Computed values

According to DFT-r2SCAN, an In atom (neighbours O at 2.00, 2.06 and 2.23 Å; H at 1.83 Å; nearest metal Zn at 3.24 Å; 1.83 Å from the defect) at an O vacancy holding one H (charge +1; as H on metal; the missing O was bonded to 2 In and 1 Zn; nearest metals Zn at 2.1 Å, In at 2.1 Å, In at 2.1 Å, Ga at 3.0 Å and Zn at 3.5 Å) in a-InGaZnO4 cooled at a rate of 3 × 10¹² K/s (remark: such values missed their lab check, which had only other elements; a learned potential made the glass) has a quadrupole coupling constant C_Q of ¹¹⁵In of -346 MHz and a quadrupolar asymmetry parameter ηQ of 0.73.